Calculated properties

[DD-r²SCANH] Ca4MgSi2N6 [C2/m]: theoretical band gap = 4.30 eV
[r²SCAN+rVV10] CsZnSiTe3 [C2/m, monoclinic]: magnetic moment per atom = 0.00 μ_B/atom
[r2SCAN] Sc3Ru2Ag3 [P4/mmm, tetragonal]: volume = 17.4 Å3/atom
[phonons alone in r²SCAN, at 300 K] ThIrSn [P-62m, hexagonal]: electron MFP at 300 K from r²SCAN = 11.7 nm